| formula | space group | system | observed | functional | remark | result |
|---|---|---|---|---|---|---|
| RbKNaAs | #186 | - | - | LDA | doubtful: the gap is so narrow that the bands may be inverted | m<sub>e</sub>* 0.10 m₀ |
| BaMgAu2 | R-3m | - | - | MACE-MPA-0 (machine-learned potential) | - | average volume per atom 28 A^3/atom |
| Sc<sub>4</sub>HfRu | #123 | - | - | TM | - | average volume per atom 21 A^3/atom |
| Y<sub>3</sub>As<sub>2</sub> | #166 | - | - | r²SCAN | - | D(E) averaged from about 0.2 eV below to about 0.2 eV above E<sub>F</sub> 0.769 states/eV per atom |
| AlB<sub>2</sub>As<sub>3</sub> | #119 | - | - | LDA | - | calculated energy band gap 0.6 eV |
| Pt | Cmcm | - | Pt (phase not stated): band gap = 0 eV (a metal, no gap) | HSE06 | - | calculated energy band gap 0.0 eV |
| Hg<sub>3</sub>Zn<sub>5</sub>S<sub>5</sub>Se<sub>3</sub> | #156 | biaxial ε<sub>∥</sub> = +2.4%, (0001) plane | - | r2SCAN+rVV10 | - | E(ε) − E(0) 8.588 meV per atom; average of the two in-plane principal stresses (tension taken as positive) 2.465 GPa |
| LaRu<sub>2</sub>Si<sub>2</sub>N | #139 | -1.5% [110] uniaxial strain | - | r²SCAN | - | frequency of the lowest Γ-point optical mode (negative values denote imaginary frequencies) 76.94 cm⁻¹ |
| ZrTiN2O | C2/m | - | - | MACE-MPA-0 (machine-learned potential) | - | average volume per atom 13 A^3/atom |
| NaAg3Cl3Br | P4/mmm | - | - | r²SCAN | - | calculated density 4.968 g/cm3; average distance from each atom to its closest neighbor 2.797 Å; cell length a 5.595 Å; c 5.690 Å; mean Na–neighbor distance (6 nearest neighbors) 2.813 Å; mean Ag–neighbor distance (6 nearest neighbors) 2.813 Å |
| Fr<sub>2</sub>BaSrF<sub>6</sub> | #225 | biaxial ε<sub>∥</sub> = -1%, (111) plane | - | r2SCAN+D3(BJ) | - | E(ε) − E(0) 0.673 meV per atom; average of the two in-plane principal stresses (tension taken as positive) -0.461 GPa |
| TaRhPb | #216 | - | - | MS2 | - | calculated energy band gap 1.1 eV |
| ordered Zn<sub>0.5</sub>Hg<sub>0.5</sub>Te | #156 | - | - | PBEsol | - | average volume per atom 31 A^3/atom |
| Hf<sub>3</sub>ScTi<sub>4</sub>Sb<sub>4</sub> | #107 | - | - | r2SCAN+SOC | - | E<sub>f</sub> -0.6 eV atom⁻¹ |
| NaCl<sub>2</sub>F | #123 | - | - | LAK | - | m<sub>e</sub>* 0.56 m₀ |
| InAl<sub>6</sub>Sb<sub>3</sub>As<sub>4</sub> | #12 | - | - | PBEsol | - | frequency of the lowest Γ-point optical mode (negative values denote imaginary frequencies) 44.00 cm⁻¹ |